1. HgAg₂GeTeS₃ [Cm]: a fit to the RPA's screening (on r2SCAN's bands) inverse screening radius 1.23 Å⁻¹